Relaxed structures from a DFT study of Li on Zr's site in ZrO2 (P21/c)

They can include metastable forms, forms that only their symmetry keeps from distorting, and reference structures, such as a clean host or a free molecule. Many lattices were held, and may come from another functional. Learned potentials proposed many of the starting structures, and made any amorphous part.

A supercell with the defect (1 Li, 48 O and 23 Zr atoms, charge -1), relaxed in r2SCAN:
72
Lattice="-6.0151 5.2249 5.2704 -6.0151 -5.2249 5.2704 3.43 0 10.5114" pbc="T T T"
O -3.435 0.95 3.422
Zr -1.675 -0.138 3.76
Zr -4.644 -2.816 4.13
Zr -4.68 2.383 4.179
O -2.947 -1.691 4.469
O -1.23 1.229 5.283
O -5.765 -1.279 5.357
O -0.596 -1.298 5.354
O -5.815 3.972 5.363
O -3.958 -3.479 6.121
O -3.982 1.795 6.114
Zr -7.302 -2.398 6.404
Zr -2.221 -2.391 6.353
Zr -2.211 2.849 6.388
Zr -0.04 0.212 6.727
Zr -5.137 0.198 6.807
O -3.375 -0.855 7.073
O -6.667 -3.98 7.677
O -6.7 1.364 7.789
O -1.519 1.367 7.816
O -6.248 -1.281 7.947
O -1.041 -1.318 7.984
O -6.164 3.893 8.013
O 0.923 1.093 8.42
O -9.466 0.907 8.7
O -4.36 0.885 8.688
Zr 2.51 -0.198 8.903
Zr -7.743 -0.28 9.024
Zr -2.65 -0.228 9.006
Li -5.479 -2.504 9.372
Zr -5.548 2.375 9.417
O -4.44 -4.296 9.478
O -3.79 3.432 9.739
O -9.056 -1.653 9.824
O -3.768 -1.653 9.775
O -7.123 1.286 10.412
O -1.929 1.253 10.418
O -1.421 -1.291 10.658
O -6.731 -1.227 10.708
O -4.505 -3.905 10.904
O 0.453 1.622 11.225
O -4.76 1.641 11.305
Zr -3.035 -2.364 11.527
Zr -3.079 2.794 11.642
Zr -11.217 0.19 11.963
Zr -6.011 0.199 12.049
Zr -0.78 0.215 12.054
O -4.332 -1.036 12.4
O 0.895 -0.934 12.398
O -4.317 4.244 12.369
O -9.482 -0.748 12.518
O -2.355 -3.89 12.972
O -2.375 1.314 13.03
O -7.563 1.351 13.053
O -7.102 -1.33 13.323
O -1.917 -1.34 13.251
O -1.948 3.875 13.28
O -5.172 0.92 13.919
Zr -3.491 -0.252 14.248
Zr -8.638 -0.23 14.377
Zr -6.389 -2.837 14.683
Zr -6.368 2.394 14.657
O -4.72 3.592 15.007
O -4.723 -1.654 15.061
O -2.808 -3.939 15.573
O -2.831 1.261 15.65
O -7.875 1.272 15.662
O -7.511 -1.281 15.938
O -5.572 1.675 16.556
Zr -3.927 2.84 16.903
Zr -6.795 0.216 17.329
O -5.195 -1.019 17.694

A supercell with the defect (1 Li, 48 O and 23 Zr atoms, charge -1), relaxed in HSE06:
72
Lattice="-6.0151 5.2249 5.2704 -6.0151 -5.2249 5.2704 3.43 0 10.5114" pbc="T T T"
O -3.428 0.959 3.405
Zr -1.679 -0.138 3.755
Zr -4.643 -2.818 4.134
Zr -4.678 2.377 4.179
O -2.955 -1.681 4.481
O -1.23 1.22 5.287
O -5.779 -1.285 5.36
O -0.606 -1.298 5.357
O -5.824 3.963 5.369
O -3.952 -3.492 6.103
O -3.973 1.779 6.094
Zr -2.226 -2.388 6.348
Zr -2.212 2.842 6.38
Zr -0.037 0.209 6.728
Zr -5.138 0.197 6.808
O -3.389 -0.874 7.091
O -6.66 -3.986 7.663
O -6.688 1.366 7.781
O -1.509 1.366 7.81
O -6.264 -1.271 7.945
O -1.052 -1.317 7.985
O -6.177 3.895 8.016
O 0.912 1.074 8.433
O -9.462 0.919 8.685
O -4.352 0.901 8.669
Zr 2.505 -0.205 8.903
Zr -7.754 -0.277 9.023
Zr -2.651 -0.222 9.001
Li -5.448 -2.479 9.363
Zr -5.544 2.376 9.418
O -4.417 -4.281 9.523
O -9.062 -1.649 9.83
O -3.764 -1.626 9.796
O -3.797 3.441 9.751
O -7.113 1.292 10.403
O -1.919 1.257 10.41
O -1.421 -1.288 10.66
O -6.755 -1.213 10.718
O -4.5 -3.892 10.919
O 0.453 1.624 11.219
O -4.755 1.633 11.292
Zr -3.027 -2.354 11.529
Zr -3.082 2.795 11.64
Zr -11.22 0.185 11.953
Zr -6.009 0.202 12.049
Zr -0.772 0.219 12.052
O -4.333 -1.037 12.409
O 0.89 -0.941 12.404
O -4.319 4.238 12.377
O -9.494 -0.75 12.532
O -2.347 -3.889 12.971
O -2.365 1.313 13.022
O -7.553 1.352 13.047
O -7.112 -1.335 13.326
O -1.924 -1.338 13.255
O -1.958 3.873 13.284
O -5.169 0.927 13.907
Zr -3.497 -0.252 14.241
Zr -8.641 -0.232 14.377
Zr -6.386 -2.838 14.681
Zr -6.366 2.395 14.658
O -4.721 3.589 15.014
O -4.726 -1.652 15.065
O -2.798 -3.947 15.566
O -2.82 1.257 15.643
O -7.867 1.275 15.658
O -7.523 -1.277 15.941
O -5.57 1.667 16.544
Zr -3.882 -2.395 16.914
Zr -3.935 2.837 16.902
Zr -6.795 0.22 17.329
O -5.202 -1.019 17.7

A supercell with the defect (1 Li, 48 O and 23 Zr atoms, charge -1), relaxed in PBEsol:
72
Lattice="-6.0151 5.2249 5.2704 -6.0151 -5.2249 5.2704 3.43 0 10.5114" pbc="T T T"
O -3.433 0.947 3.422
Zr -1.673 -0.145 3.758
Zr -4.647 -2.823 4.132
Zr -4.68 2.375 4.177
O -2.948 -1.692 4.467
O -1.235 1.229 5.283
O -5.768 -1.279 5.355
O -0.598 -1.299 5.351
O -5.818 3.969 5.355
O -3.956 -3.482 6.11
O -3.98 1.796 6.11
Zr -2.221 -2.385 6.349
Zr -7.302 -2.39 6.4
Zr -2.211 2.858 6.388
Zr -0.042 0.218 6.724
Zr -5.141 0.206 6.806
O -3.383 -0.86 7.075
O -6.663 -3.98 7.671
O -6.698 1.369 7.788
O -1.518 1.369 7.812
O -6.254 -1.275 7.943
O -1.044 -1.321 7.979
O -6.164 3.894 8.009
O 0.912 1.071 8.437
O -9.463 0.908 8.696
O -4.359 0.882 8.686
Zr 2.51 -0.209 8.899
Zr -7.745 -0.279 9.021
Zr -2.643 -0.232 9.001
Li -5.471 -2.496 9.384
Zr -5.551 2.369 9.416
O -4.434 -4.314 9.548
O -3.787 3.421 9.734
O -9.056 -1.656 9.82
O -3.753 -1.655 9.776
O -7.122 1.289 10.411
O -1.926 1.252 10.415
O -1.41 -1.285 10.656
O -6.739 -1.217 10.71
O -4.505 -3.874 10.946
O 0.449 1.637 11.234
O -4.762 1.647 11.306
Zr -3.019 -2.349 11.536
Zr -3.076 2.8 11.638
Zr -11.225 0.19 11.951
Zr -6.015 0.21 12.051
Zr -0.78 0.225 12.054
O -4.328 -1.023 12.396
O 0.897 -0.928 12.394
O -4.313 4.25 12.36
O -9.487 -0.743 12.524
O -2.351 -3.884 12.981
O -2.373 1.316 13.029
O -7.564 1.352 13.055
O -7.102 -1.334 13.321
O -1.915 -1.338 13.251
O -1.947 3.874 13.275
O -5.174 0.917 13.921
Zr -3.491 -0.257 14.245
Zr -8.637 -0.235 14.381
Zr -6.393 -2.843 14.681
Zr -6.374 2.389 14.658
O -4.717 3.58 15.001
O -4.72 -1.664 15.052
O -2.81 -3.944 15.57
O -2.828 1.258 15.65
O -7.878 1.272 15.669
O -7.511 -1.277 15.934
O -5.575 1.68 16.556
Zr -3.928 2.846 16.9
Zr -6.799 0.223 17.33
O -5.195 -1.01 17.688

A supercell with the defect (1 Li, 48 O and 23 Zr atoms, charge -1), relaxed in RPBE:
72
Lattice="-6.0151 5.2249 5.2704 -6.0151 -5.2249 5.2704 3.43 0 10.5114" pbc="T T T"
O -3.435 0.947 3.434
Zr -1.668 -0.14 3.764
Zr -4.641 -2.82 4.129
Zr -4.681 2.379 4.18
O -2.94 -1.697 4.46
O -1.23 1.239 5.277
O -5.757 -1.276 5.356
O -0.586 -1.298 5.355
O -5.807 3.977 5.36
O -3.965 -3.466 6.139
O -3.988 1.805 6.13
Zr -7.295 -2.396 6.406
Zr -2.221 -2.387 6.357
Zr -2.211 2.857 6.391
Zr -0.046 0.22 6.728
Zr -5.14 0.2 6.807
O -3.369 -0.843 7.06
O -6.665 -3.97 7.691
O -6.711 1.362 7.792
O -1.53 1.369 7.818
O -6.233 -1.292 7.952
O -1.034 -1.318 7.985
O -6.151 3.893 8.012
O 0.929 1.106 8.414
O -9.467 0.899 8.713
O -4.368 0.872 8.703
Zr 2.512 -0.2 8.903
Zr -7.735 -0.289 9.025
Zr -2.65 -0.237 9.011
Li -5.497 -2.518 9.374
Zr -5.55 2.368 9.417
O -4.447 -4.295 9.458
O -3.785 3.423 9.724
O -9.053 -1.656 9.82
O -3.773 -1.669 9.758
O -7.133 1.28 10.416
O -1.934 1.251 10.419
O -1.419 -1.289 10.657
O -6.707 -1.243 10.699
O -4.508 -3.911 10.895
O 0.459 1.618 11.228
O -4.76 1.641 11.312
Zr -3.037 -2.363 11.524
Zr -3.077 2.799 11.644
Zr -11.218 0.197 11.965
Zr -6.015 0.199 12.045
Zr -0.782 0.219 12.054
O -4.336 -1.042 12.392
O 0.897 -0.931 12.395
O -4.32 4.243 12.365
O -9.474 -0.743 12.504
O -2.36 -3.889 12.971
O -2.381 1.314 13.03
O -7.573 1.352 13.055
O -7.093 -1.329 13.32
O -1.91 -1.342 13.25
O -1.941 3.874 13.28
O -5.169 0.922 13.921
Zr -3.489 -0.256 14.247
Zr -8.639 -0.23 14.376
Zr -6.392 -2.841 14.683
Zr -6.368 2.39 14.655
O -4.724 3.6 15.005
O -4.727 -1.649 15.059
O -2.817 -3.937 15.575
O -7.876 1.271 15.663
O -2.839 1.261 15.651
O -7.503 -1.281 15.938
O -5.569 1.675 16.563
Zr -3.924 2.847 16.905
Zr -6.793 0.219 17.33
O -5.194 -1.024 17.692
